Nb on Se's site in free-standing monolayer 2H-WSe2; rev-vdW-DF2 (remark: a lower bound, as the guest's own compounds aren't counted; not checked against measurements); formation energy of the neutral defect under W-rich conditions, with μ_Nb referenced to bcc Nb 3.55 eV; formation energy of the neutral defect under Se-rich conditions, with μ_Nb referenced to bcc Nb 4.29 eV